| Formula | Symmetry | Method | Remark | Hole effective mass (harmonic mean over directions) [m_e] |
|---|---|---|---|---|
| Cd2Al2O5 | Ima2 | AM05 | doubtful | 2.162 |